{"compound": "ZrSeTe", "system": "sheet, +2% uniaxial strain in its plane, at right angles to a shortest lattice vector, other dimensions held", "method": "DFT (PBEsol)", "E_vac − E_F [eV]": 5.0}
{"compound": "WSeTe", "system": "nanosheet", "method": "MS2", "remark": "doubtful", "E_vac − E_F [eV]": 4.7}
{"compound": "MoReS4", "system": "nanosheet, isotropic in-plane strain of +1.5%", "method": "DFT-LDA", "E_vac − E_F [eV]": 4.6}
{"compound": "niobium disulfide", "system": "nanosheet, lattice parameters set to MoS2 values", "method": "rev-vdW-DF2", "E_vac − E_F [eV]": 6.2}
{"compound": "VNbS4", "system": "sheet", "method": "DFT (PBEsol)", "E_vac − E_F [eV]": 6.0}
{"compound": "HfPtSe3Te", "system": "nanosheet, isotropic in-plane strain of +0.8%", "method": "DFT (PBEsol)", "remark": "doubtful", "E_vac − E_F [eV]": 4.6}
{"compound": "HfTiSe4", "system": "nanosheet", "method": "DFT-LDA", "remark": "doubtful", "E_vac − E_F [eV]": 5.5}
{"compound": "HgSiCSe", "system": "sheet", "method": "DFT (PBE)", "remark": "doubtful", "E_vac − E_F [eV]": 4.0}
{"compound": "CaGeSe3", "system": "nanosheet", "method": "PBEsol+D3(BJ)", "remark": "doubtful", "E_vac − E_F [eV]": 6.7}
{"compound": "NbMoS3Se", "system": "nanosheet, isotropic in-plane strain of -0.5%", "method": "DFT-LDA", "remark": "doubtful", "E_vac − E_F [eV]": 6.2}
{"compound": "WReS4", "system": "nanosheet, isotropic in-plane strain of +1%", "method": "DFT-LDA", "E_vac − E_F [eV]": 4.5}
{"compound": "TaWSe4", "system": "sheet", "method": "WC", "E_vac − E_F [eV]": 5.4}
{"compound": "niobium ditelluride", "system": "nanosheet", "method": "DFT (PBE)", "E_vac − E_F [eV]": 5.0}
{"compound": "ZrVSe2Te2", "system": "nanosheet", "method": "HSE06 hybrid DFT", "remark": "doubtful: this k-mesh is coarse for a metal", "E_vac − E_F [eV]": 5.4}
{"compound": "Nb2Se3Te", "system": "nanosheet, isotropic in-plane strain of +2%", "method": "r2SCAN meta-GGA", "remark": "doubtful", "E_vac − E_F [eV]": 5.6}
{"compound": "vanadium disulfide", "system": "nanosheet", "method": "DFT (PBEsol)", "E_vac − E_F [eV]": 6.0}